crystal, system, theory, remark, "log10 of the net rate per site in s⁻¹ at 150 °C, ignoring competing reactions", "log10 of the net rate per site in s⁻¹ at 250 °C, ignoring competing reactions", "log10 of the net rate per site in s⁻¹ at 350 °C, ignoring competing reactions", "log10 of the net rate per site in s⁻¹ at 450 °C, ignoring competing reactions"
α-cristobalite SiO2(101) with 4.9 single silanols per nm², "reaction OH* + BuSH → SBu* + H2O (BuSH = butanethiol), 1.63 nm² cell, gas at 10 Pa", transition-state theory on HSE06-D3(BJ)//r2SCAN+rVV10, r2SCAN+rVV10 missed its lab check on sticking probabilities, -11.3, -9.5, -8.2, -7.3